Within LC-ωPBE-D3(BJ)/SMD//B3LYP-D4 with no outer waters, the reaction [SnCl(H2O)5]³⁺ + Cl⁻ ⇌ [SnCl2(H2O)4]²⁺ + H2O in aqueous solution (remark: the same calculation in ωB97M-V/SMD missed its lab check; the method's mean absolute error on like measurements is 8.8 log units) is found to have a log₁₀ K_bind (25 °C) of 18.8.
Within r2SCAN-D4/SMD//B3LYP-D4 with 12 explicit outer waters, the reaction of [Cu(C3H4N2)(H2O)4]²⁺ with C3H4N2 in water to give [Cu(C3H4N2)2(H2O)3]²⁺ and H2O (ligand, in any protonation state: imidazole) (remark: the same calculation in ωB97M-V/SMD missed its lab check; the method's mean absolute error on like measurements is 1.9 log units) is found to have a log₁₀ K_bind (25 °C) of 4.8.
Within PBE0-D3(BJ)/SMD//B3LYP-D4 with 12 explicit outer waters, the formation of the neutral complex [Co(C2H2O2S)(H2O)4] from [Co(H2O)6]²⁺ and C2H2O2S²⁻ with release of 2 H2O in aqueous solution (ligand, in any protonation state: thioglycolate) (remark: the same calculation in ωB97M-V/SMD missed its lab check; the method's mean absolute error on like measurements is 2.2 log units) is found to have a log₁₀ K_bind (25 °C) of 10.9.
the aqueous equilibrium [La(H2O)9]³⁺ + C2H4O7P2⁴⁻ ⇌ [La(C2H4O7P2)(H2O)5]⁻ + 4 H2O (ligand, in any protonation state: 1-hydroxyethane-1,1-diphosphonate) was studied in ωB97M-V/C-PCM//B3LYP-D4 with no outer waters (remark: the same calculation in ωB97M-V/SMD missed its lab check), where its log₁₀ K_bind (25 °C) equals 45.6.
the reaction of [Co(H2O)6]²⁺ with C2H3N3 in water to give [Co(C2H3N3)(H2O)5]²⁺ and H2O (ligand, in any protonation state: 1,2,4-triazole) was studied in PBE0-D3(BJ)/SMD//B3LYP-D4 with no outer waters (remark: the same calculation in ωB97M-V/SMD missed its lab check; the method's mean absolute error on like measurements is 8.8 log units), where its log₁₀ K_bind (25 °C) equals 2.4.
the aqueous equilibrium [Hg(NH3)2(H2O)3]²⁺ + NH3 ⇌ [Hg(NH3)3(H2O)2]²⁺ + H2O was studied in ωB97M-V/SMD//B3LYP-D4 with no outer waters (remark: this method missed its lab check; the method's mean absolute error on like measurements is 8.1 log units), where its log₁₀ K_bind (25 °C) equals 3.4 and its standard-state reaction Gibbs free energy (25 °C) equals -19.2 kJ/mol.
the aqueous complexation of [Cd(H2O)7]²⁺ by C3H4N2 yielding [Cd(C3H4N2)(H2O)5]²⁺ + 2 H2O (ligand, in any protonation state: imidazole) was studied in PBE0-D3(BJ)/SMD//B3LYP-D4 with no outer waters (remark: the same calculation in ωB97M-V/SMD missed its lab check; the method's mean absolute error on like measurements is 8.8 log units), where its log₁₀ K_bind (25 °C) equals 6.2.
Within DLPNO-CCSD(T)/CBS//B3LYP-D4 plus ωB97M-V/SMD solvation with no outer waters, ligand substitution in aqueous medium according to [Pb(HO2)(H2O)4]⁺ + HO2⁻ → [Pb(HO2)(H2O2)(OH)] + 3 H2O (ligand, in any protonation state: peroxide) (remark: the same calculation in ωB97M-V/SMD missed its lab check; the method's mean absolute error on like measurements is 9.5 log units) is found to have a log₁₀ K_bind (25 °C) of 13.9.
Within LC-ωPBE-D3(BJ)/SMD//B3LYP-D4 with no outer waters, the reaction of [Co(H2O)6]²⁺ with CH5N in water to give [Co(CH5N)(H2O)5]²⁺ and H2O (ligand, in any protonation state: methylamine) (remark: the same calculation in ωB97M-V/SMD missed its lab check; the method's mean absolute error on like measurements is 8.8 log units) is found to have a log₁₀ K_bind (25 °C) of 4.6.
Within ωB97M-V/SMD//B3LYP-D4 with 12 explicit outer waters, the complexation equilibrium [Ru(H2O)6]²⁺ + C2H4NO2⁻ ⇌ [Ru(C2H4NO2)(H2O)4]⁺ + 2 H2O in water (ligand, in any protonation state: glycinate) (remark: this method missed its lab check; the method's mean absolute error on like measurements is 1.8 log units; a structure keeps a stray imaginary mode) is found to have a log₁₀ K_bind (25 °C) of 11.2 and a standard-state reaction Gibbs free energy (25 °C) of -63.7 kJ/mol.
Within PBE0-D3(BJ)/SMD//B3LYP-D4 with 12 explicit outer waters, the reaction of [Pd(H2O)4]²⁺ with NH2OH in water to give [Pd(NH2OH)(H2O)3]²⁺ and H2O (ligand, in any protonation state: hydroxylamine) (remark: the same calculation in ωB97M-V/SMD missed its lab check; the method's mean absolute error on like measurements is 2.2 log units; a structure keeps a stray imaginary mode) is found to have a log₁₀ K_bind (25 °C) of 11.3.
Within r2SCAN-D4/SMD//B3LYP-D4 with 12 explicit outer waters, the aqueous equilibrium [Ce(H2O)9]⁴⁺ + H2PO4⁻ ⇌ [Ce(H2PO4)(H2O)8]³⁺ + H2O (ligand, in any protonation state: phosphate) (remark: the same calculation in ωB97M-V/SMD missed its lab check; the method's mean absolute error on like measurements is 1.9 log units) is found to have a log₁₀ K_bind (25 °C) of 1.3.
the aqueous complexation of [Hg(H2O)6]²⁺ by C2H7NO yielding [Hg(C2H7NO)(H2O)3]²⁺ + 3 H2O (ligand, in any protonation state: ethanolamine) was studied in r2SCAN-D4/SMD//B3LYP-D4 with no outer waters (remark: the same calculation in ωB97M-V/SMD missed its lab check; the method's mean absolute error on like measurements is 8.8 log units), where its log₁₀ K_bind (25 °C) equals 10.5.
the aqueous conversion of [Au(H2O)2]⁺ and C2H3N3 into [Au(C2H3N3)(H2O)]⁺ and H2O (ligand, in any protonation state: 1,2,4-triazole) was studied in r2SCAN-D4/SMD//B3LYP-D4 with 12 explicit outer waters (remark: the same calculation in ωB97M-V/SMD missed its lab check; the method's mean absolute error on like measurements is 1.9 log units), where its log₁₀ K_bind (25 °C) equals 7.6.
the aqueous equilibrium [Co(H2O)6]³⁺ + C2H4O7P2⁴⁻ ⇌ [Co(C2H4O7P2)(H2O)3]⁻ + 3 H2O (ligand, in any protonation state: 1-hydroxyethane-1,1-diphosphonate) was studied in r2SCAN-D4/SMD//B3LYP-D4 with no outer waters (remark: the same calculation in ωB97M-V/SMD missed its lab check; the method's mean absolute error on like measurements is 8.8 log units; a ligand is largely a radical, so the oxidation state is only formal), where its log₁₀ K_bind (25 °C) equals 56.5.
the aqueous ligand substitution [Au(H2O)4]³⁺ + C2H8N2 → [Au(C2H8N2)(H2O)2]³⁺ + 2 H2O (ligand, in any protonation state: ethylenediamine) was studied in DLPNO-CCSD(T)/CBS//B3LYP-D4 plus ωB97M-V/SMD solvation with no outer waters (remark: the same calculation in ωB97M-V/SMD missed its lab check; the method's mean absolute error on like measurements is 9.5 log units), where its log₁₀ K_bind (25 °C) equals 52.0.
the conversion of aqueous [Ce(HO2)2(H2O)5]²⁺ to [Ce(HO2)3(H2O)4]⁺ by uptake of HO2⁻ and loss of H2O (ligand, in any protonation state: peroxide) was studied in r2SCAN-D4/SMD//B3LYP-D4 with 12 explicit outer waters (remark: the same calculation in ωB97M-V/SMD missed its lab check; the method's mean absolute error on like measurements is 1.9 log units), where its log₁₀ K_bind (25 °C) equals 8.6.
Within ωB97M-V/SMD//B3LYP-D4 with no outer waters, the complexation reaction [Ru(H2O)6]³⁺ + C4H5NO4²⁻ = [Ru(C4H5NO4)(H2O)3]⁺ + 3 H2O in water (ligand, in any protonation state: iminodiacetate) (remark: this method missed its lab check; the method's mean absolute error on like measurements is 8.1 log units) is found to have a log₁₀ K_bind (25 °C) of 43.0 and a standard-state reaction Gibbs free energy (25 °C) of -245.2 kJ/mol.
Within PBE0-D3(BJ)/SMD//B3LYP-D4 with no outer waters, the aqueous equilibrium [Cu(NH3)2]⁺ + NH3 ⇌ [Cu(NH3)3]⁺ (remark: the same calculation in ωB97M-V/SMD missed its lab check; the method's mean absolute error on like measurements is 8.8 log units) is found to have a log₁₀ K_bind (25 °C) of 0.1.
the complexation equilibrium [Cd(H2O)7]²⁺ + C2H4NO2⁻ ⇌ [Cd(C2H4NO2)(H2O)4]⁺ + 3 H2O in water (ligand, in any protonation state: glycinate) was studied in ωB97M-V/C-PCM//B3LYP-D4 with no outer waters (remark: the same calculation in ωB97M-V/SMD missed its lab check), where its log₁₀ K_bind (25 °C) equals 16.9.
the conversion of aqueous [Zn(H2O)6]²⁺ to [Zn(H2PO2)(H2O)5]⁺ by uptake of H2PO2⁻ and loss of H2O (ligand, in any protonation state: hypophosphite) was studied in ωB97M-V/SMD//B3LYP-D4 with no outer waters (remark: this method missed its lab check; the method's mean absolute error on like measurements is 8.1 log units), where its log₁₀ K_bind (25 °C) equals 6.2 and its standard-state reaction Gibbs free energy (25 °C) equals -35.3 kJ/mol.
the reaction of [Ni(C3H4N2)(H2O)5]²⁺ with C3H4N2 in water to give [Ni(C3H4N2)2(H2O)4]²⁺ and H2O (ligand, in any protonation state: pyrazole) was studied in r2SCAN-D4/SMD//B3LYP-D4 with 12 explicit outer waters (remark: the same calculation in ωB97M-V/SMD missed its lab check; the method's mean absolute error on like measurements is 1.9 log units), where its log₁₀ K_bind (25 °C) equals 2.4.
Within ωB97M-V/C-PCM//B3LYP-D4 with no outer waters, the aqueous complexation of [Co(C2H7NO)(H2O)4]²⁺ by C2H7NO yielding [Co(C2H7NO)2(H2O)2]²⁺ + 2 H2O (ligand, in any protonation state: ethanolamine) (remark: the same calculation in ωB97M-V/SMD missed its lab check) is found to have a log₁₀ K_bind (25 °C) of 7.2.
Within PBE0-D3(BJ)/SMD//B3LYP-D4 with no outer waters, the anation of aqueous [HfCl4(H2O)2] by Cl⁻ to give [HfCl5(H2O)]⁻ and H2O (remark: the same calculation in ωB97M-V/SMD missed its lab check; the method's mean absolute error on like measurements is 8.8 log units) is found to have a log₁₀ K_bind (25 °C) of 7.7.